Simulation summary

According to MACE-MPA-0 (machine-learned potential), MnMg₂S₃ (space group No. 119) has a Hill-averaged shear modulus GH of 15.25 GPa, an E_VRH of 41.72 GPa, a highest Γ-point phonon frequency of the simulation cell of 342.4 cm-1, a VRH Poisson's ratio of 0.368, an aggregate compressional wave velocity VP of 5.487 km s⁻¹ and a transverse wave speed cT in a polycrystalline solid of 2.506 km s⁻¹.
At the PET-OMAD-S (machine-learned potential) level, W₃GeSi₅ (space group No. 8) shows a Hill-averaged shear modulus GH of 163.3 GPa, an E_VRH of 389.0 GPa, a VRH Poisson's ratio of 0.191, an aggregate compressional wave velocity VP of 6.429 km s⁻¹, a transverse wave speed cT in a polycrystalline solid of 3.972 km s⁻¹ and a ΘD (elastic) of 546.0 K.